Calculated properties

[a mean-field microkinetic model on r2SCAN+rVV10//rev-vdW-DF2 (worse than guessing on published processes)] thermal ALD of Ir on Ir(111) from Ir(CH2CHCH2)3, then HCHO, doses: 10 Pa for 2 s then 100 Pa for 10 s, with 5 s purges (remark: this model missed its lab check; the precursor already loosens a ligand as it lands; the model has no sink for the precursor's carbon, so any that stays limits growth; self-limited growth, with solid C favoured): net GPC (Ir, 200 °C) = 0.29 atoms/nm², net GPC (Ir, 300 °C) = 1.9 atoms/nm²
[r2SCAN+rVV10] polar orthorhombic ZrO₂ (space group 29) with cation-site Y at 12.5% and compensating O vacancies on 3.12% of the O sublattice, clamped to the polar phase's (111) plane at +2% biaxial strain, in its own lowest orientation, one quasi-random Zr28Y4O62 cell (remark: not checked against measurements; the polar phase is strongly distorted; a more distorted form of the stress-free polar phase is lower; the best-oriented polar phase is strongly distorted): energy relative to the polar orthorhombic Pca2_1 film = 0.0 meV per formula unit
[PBEsol on r2SCAN+rVV10 geometries] a shorted capacitor of polar (Pca21) ZrO2 (111) between Ru(0001) electrodes, 6 cation planes thick, hcp Ru strained to fit the film, abrupt single-domain model, polarization counted from cubic fluorite, with 1/2 N added for each outermost cation at its top interface (remark: not checked against measurements): up-minus-down polarization difference in n-type SBH, averaged over both electrodes = -0.03 eV, energy per unit area for upward polarization relative to downward = -0.44 J/m^2
[DFT (r2SCAN)] tetragonal Ru₂Al₃ in I4/mmm, Ta impurity, rich limits set by the pure elements or spontaneous vacancies, ignoring other compounds (remark: this method missed its lab check; this route is in doubt): activation energy for Ru-vacancy-mediated diffusion at equilibrium under Ru-rich conditions, referenced to the most stable site = 9.10 eV, Q (V_Al mechanism, equilibrium, Ru-rich, from the most stable site) = 3.47 eV, Q (V_Ru mechanism, equilibrium, Al-rich, from the most stable site) = 4.00 eV, activation energy for Al-vacancy-mediated diffusion at equilibrium under Al-rich conditions, referenced to the most stable site = 4.74 eV
[HSE06-D3(BJ)//r2SCAN+rVV10] fluorine-passivated Si₀.₅Ge₀.₅(100)-2×1 surface with a single F bonded to every dimer atom, etch step (*Ge)2(*GeF)SiF + F2(g) → (*Ge)(*GeF)SiF2 + *GeF (F2 breaking the Si-Ge back bond), at the Si that starts bonded to F at 1.59, Ge at 2.38, Ge at 2.38 and Ge at 2.46 Å, whose 2.38 Å bond breaks, 1.22 nm² cell (remark: its k-points omit Γ, so the gap may be too wide; one random arrangement of the alloy): theoretical HOMO–LUMO gap of the thin slab before the step, including surface states = 1.83 eV, pre-reaction highest occupied energy level of the slab with respect to vacuum = -7.37 eV, LUMO level of the slab before the etch step (E_vac = 0) = -5.54 eV, theoretical electronic band gap of the thin slab model at the end of the step, including surface states, with any evolved gas removed = 1.99 eV, position of the slab's highest occupied electronic level after the step and loss of any gaseous product (vacuum level set to zero) = -7.51 eV, E_LUMO of the reacted slab (E_vac = 0, any gas product removed) = -5.51 eV
[LAK on r2SCAN geometries] InGaZnO₄ in the amorphous state, O atom (neighbours Ga at 1.79 Å (which has 4 O), Ga at 1.85 Å (3 O), Zn at 1.95 Å (4 O); 3.06 Å from the defect) at an O vacancy holding one H (charge 0; as H on metal; the missing O was bonded to 1 Ga and 2 Zn; nearest metals Zn at 1.8 Å, Ga at 1.9 Å, Zn at 2.0 Å, Zn at 2.7 Å and Zn at 3.3 Å) (remark: a learned potential made the glass; it may ionize in a larger cell; this form is never the stable one in HSE06): s-projected atomic spin population (PAW sphere) = 0.009 electrons, atomic p spin population (PAW sphere) = 0.039 electrons
[ωB97X-D3(BJ)] gas-phase silylation MoH2(EtCp)2 + SiH4 → MoH(EtCp)2(SiH3) + H2: R_Mo–H (reacting bond in reactant 1) = 1.67 Å, MBO of the reacting Mo–H bond in reactant 1 = 0.84, Hirshfeld stockholder charge of the first reactant's molybdenum atom = 0.35 e, d(H–Si) of the reacting bond in the second reactant = 1.48 Å, Mayer bond order (MBO) of the reactive H–Si bond in the second reactant = 0.96
[PBEsol on rescaled r2SCAN geometries] NbC in Fm-3m, interstitial O, most stable site, O taken from O2 gas (remark: not checked against measurements; the defect's cell may have distorted, which slightly raises its energy): E_sol (no ZPE) = 1.43 eV, E_sol incl. r2SCAN ZPE = 1.44 eV
[r2SCAN on r2SCAN+rVV10 geometries] bare (111)-oriented copper surface, surface Cu atom (bonded to 9 Cu, and to Br of the adsorbate; level with the adsorbate-free surface's top heavy atom; one of 9 alike) beside reacted SbBr3 (split into Sb (on Cu) and 3 × Br (on Cu)), coverage 1.14 per nm² (remark: other products may be lower): ground-state Bader charge of Cu = 0.11 e, Bader charge of Cu with the core hole (hole charge included) = 0.62 e, spread of the Cu 2p3/2 initial-state shifts across like atoms (highest minus lowest) = 0.09 eV
[TASK on r2SCAN geometries] Zn₂SnO₄ (P₄₁₂₂) with 6.25% Ti substitution for Zn (1.5×10²¹ cm⁻³), periodic array of neutral dopants, site beside 6 O, at the undoped r2SCAN lattice, site symmetry 2, no spin-orbit coupling (remark: not checked against measurements): band center of the minority-spin Ti d impurity band in the conduction band relative to E_VBM = 6.21 eV, bottom of the minority-spin Ti d level in the conduction band above the valence band edge = 5.29 eV, highest energy of the minority-spin Ti d-like states in the conduction band above the top of the valence band = 8.32 eV, occupancy f of the Ti-d level in the CB (minority spin) = 0.0 %, Ti-projected weight of the minority-spin Ti d level within the conduction band = 52 %
[DFT (r2SCAN)] amorphous In-Ga-Zn oxide (In:Ga:Zn = 10:1:1), O atom (bonded to 4 In; 2.75 Å from the defect) at an O vacancy (charge +2; the missing O was bonded to 4 In; nearest metals In at 2.2 Å, In at 2.4 Å, In at 2.7 Å, In at 2.8 Å and In at 3.5 Å) (remark: such values missed their lab check; a learned potential made the glass): NQCC C_Q for ¹⁷O = -1.09 MHz, quadrupolar asymmetry parameter ηQ = 0.55
[HSE06 on r2SCAN geometries] amorphous ternary oxide containing indium and gallium in a mole ratio of 2 to 1, O atom (bonded to 3 In and 1 Ga; 3.83 Å from the defect) at interstitial H (charge -1; as H on metal; nearest metals Ga at 1.7 Å, In at 2.2 Å, In at 2.8 Å, Ga at 2.9 Å and Ga at 3.1 Å) (remark: such values missed their lab check; a learned potential made the glass; the structure isn't a minimum in HSE06; usually not the lowest form at this charge): NQCC C_Q for ¹⁷O = -1.15 MHz
[HSE06 on r2SCAN geometries] rhombohedral InGaZnO₄ (R3m) with Ce substituting for 11.1% of the In (1.4×10²¹ dopants per cm³), crystal with Ga and Zn in separate layers, periodic array of neutral dopants, at the undoped r2SCAN lattice, no spin-orbit coupling (remark: not checked against measurements; one dopant per cell can't show mixed charge states): host-band free-carrier count per dopant = 0.00
[DFT (PBEsol)] alpha-cristobalite SiO₂ (101) surface carrying 4.9 × 10¹⁴ single silanols/cm², band of the bend of OH bonded to Si (one mode per cell) at the reacting site before the step Hf-O-H* + SiH(NMe2)3 → Hf-O-SiH(NMe2)2* + HNMe2 (earlier: HfCl4 binds at O-H and loses Cl as HCl, then H2O replaces the grafted group's Cl with OH, releasing HCl (three times)), 1.6 nm² cell (remark: such values missed their lab check in r2SCAN+rVV10): vibrational frequency in the harmonic approximation = 1106 1/cm
[r2SCAN molecular dynamics] (110) face of tungsten, initially clean, with 14.2 O per nm² added, one impact of a neutral 25 eV Ar atom, incident along the normal, aimed at a point 0.1 Å from the highest W atom, on a line that passes 1.59 Å from O 1.2 Å above the top and 1.61 Å from O 1.2 Å above the top, slab at 0 K, depths below the host's highest atom, negative above it (remark: one trajectory, not a mean): projectile–nearest-atom separation at 44.3 fs = 2.49 Å, projectile–nearest-atom separation at 54.9 fs = 2.69 Å, projectile–nearest-atom separation at 65.2 fs = 2.97 Å, projectile–nearest-atom separation at 75.4 fs = 3.49 Å
[PBEsol on HSE06 geometries] 4H-SiC in P6₃mc, pair made of a sulfur substitutional on carbon and a sulfur substitutional on carbon (SC–SC), 4H polytype, charge +1, spin 1/2, on the hexagonal site of C and the quasi-cubic site of C, about Cs symmetry, nucleus: Si with 3 C at 1.84 to 1.86 Å and 1 S at 2.29 Å, with the most spin (remark: the isotropic part lacks core polarization): isotropic hyperfine interaction with the ²⁹Si nucleus = -63.2 MHz, ²⁹Si anisotropic hyperfine parameter b (with A∥ = a + 2b) = -24.3 MHz